DFT results

Crystal & Symmetry & Case & Method & Result \\
\hline
CuGaSTe & Aem2 & - & DFT (PBEsol) & formation energy per atom -0.35 eV atom⁻¹ \\
Cd2MgSe4Zn & P3m1 & - & PBE0 & theoretical energy band gap 2.66 eV \\
LiSbTe2 & R-3m & - & r²SCAN+D3(BJ) & formation energy per atom -0.52 eV atom⁻¹ \\
HfS8V2Zr & P2/m & spins ferromagnetic & PBE+D3(BJ) & V/N 18.8 Å³/atom \\